{"compound": "NaSbBr2F4", "space_group": "P42/m", "method": "DFT (r2SCAN)", "EFG tensor eigenvalue Vzz for F [×10²¹ V/m²]": 15.2, "EFG asymmetry parameter η at the F site": 0.02}
{"compound": "CaBiS2F", "space_group": "P4/nmm", "method": "r2SCAN+rVV10", "EFG tensor eigenvalue Vzz for Ca [×10²¹ V/m²]": 1.83, "EFG asymmetry parameter η at the Ca site": 0.00, "modulus of the calcium nuclear quadrupole coupling e²Qq/h [MHz]": 1.80, "Ca NQR frequency ν_NQR (highest line) [MHz]": 0.386, "EFG tensor eigenvalue Vzz for Bi [×10²¹ V/m²]": -52.8, "EFG asymmetry parameter η at the Bi site": 0.00}
{"compound": "GaPt3Y2Si4", "space_group": "No. 115", "method": "DFT (r2SCAN)", "EFG tensor eigenvalue Vzz for Y [×10²¹ V/m²]": 4.04, "EFG asymmetry parameter η at the Y site": 0.36, "EFG tensor eigenvalue Vzz for Ga [×10²¹ V/m²]": -7.28, "EFG asymmetry parameter η at the Ga site": 0.00, "modulus of the gallium nuclear quadrupole coupling e²Qq/h [MHz]": 30.1, "Ga NQR frequency ν_NQR (highest line) [MHz]": 15.0}
{"compound": "GaFe3N", "space_group": "No. 166", "method": "DFT (r2SCAN)", "EFG tensor eigenvalue Vzz for N [×10²¹ V/m²]": 0.96, "EFG asymmetry parameter η at the N site": 0.00, "modulus of the nitrogen nuclear quadrupole coupling e²Qq/h [MHz]": 0.477, "N NQR frequency ν_NQR (highest line) [MHz]": 0.357}
{"compound": "MgCuSi", "space_group": "C2/m", "method": "DFT (r2SCAN)", "EFG tensor eigenvalue Vzz for Mg [×10²¹ V/m²]": 0.52, "EFG asymmetry parameter η at the Mg site": 0.67, "modulus of the magnesium nuclear quadrupole coupling e²Qq/h [MHz]": 2.48, "Mg NQR frequency ν_NQR (highest line) [MHz]": 0.694, "EFG tensor eigenvalue Vzz for Cu [×10²¹ V/m²]": -1.85, "EFG asymmetry parameter η at the Cu site": 0.97}
{"compound": "NpBa2Se2S2", "space_group": "No. 139", "method": "r2SCAN+rVV10", "EFG tensor eigenvalue Vzz for Ba [×10²¹ V/m²]": -4.48, "EFG asymmetry parameter η at the Ba site": 0.00, "modulus of the barium nuclear quadrupole coupling e²Qq/h [MHz]": 25.6, "Ba NQR frequency ν_NQR (highest line) [MHz]": 12.8, "EFG tensor eigenvalue Vzz for Se [×10²¹ V/m²]": -5.06, "EFG asymmetry parameter η at the Se site": 0.01}
{"compound": "Al3V2Ti4C3", "space_group": "No. 15", "method": "DFT (r2SCAN)", "EFG tensor eigenvalue Vzz for V [×10²¹ V/m²]": 2.28, "EFG asymmetry parameter η at the V site": 0.34, "modulus of the vanadium nuclear quadrupole coupling e²Qq/h [MHz]": 2.87, "V NQR frequency ν_NQR (highest line) [MHz]": 0.608}
{"compound": "WTlOCl4", "space_group": "No. 12", "method": "r2SCAN+U+rVV10", "EFG tensor eigenvalue Vzz for Tl [×10²¹ V/m²]": 4.58, "EFG asymmetry parameter η at the Tl site": 0.73, "EFG tensor eigenvalue Vzz for W [×10²¹ V/m²]": -21.7, "EFG asymmetry parameter η at the W site": 0.29, "EFG tensor eigenvalue Vzz for O [×10²¹ V/m²]": 1.40, "EFG asymmetry parameter η at the O site": 0.21}